DFT results

ordered In₀.₅Ga₀.₅S₀.₂₅Se₀.₇₅ (Pm), -2% biaxial strain in the (001) plane
functional: r2SCAN+D3(BJ)
calculated Eg: 1.50 eV

ordered Cd₀.₄Hg₀.₆Se (R3m)
functional: PBE0+SOC
average volume per atom: 29.0 Å^3/atom